Simulation summary

Within r2SCAN+rVV10, amorphous Ta52Y37Si11 oxide (remark: a learned potential made the glass) is found to have a density of 6.57 g/cm3.
Within r2SCAN+rVV10, amorphous Sn10Te90 (remark: a learned potential made the glass; its conductivities tend to be high) is found to have a glass-limit thermal conductivity at room temperature from Cahill's formula of 0.22 W/mK, a Cahill minimum lattice thermal conductivity κ_min at high temperature of 0.22 W/mK, a longitudinal sound velocity of 2.16 km/s and a transverse elastic wave velocity of 1.11 km/s.
amorphous Si44Te56 was studied in r2SCAN+rVV10 (remark: a learned potential made the glass), where its electronic dielectric constant equals 9.49 and its static dielectric constant ε_0 equals 12.4.
melt-quenched amorphous Si₀.₄₄B₀.₃₇P₀.₁₉O₁.₉₁ was studied in r2SCAN+rVV10 (remark: a learned potential made the glass), where its density equals 2.13 g/cm3.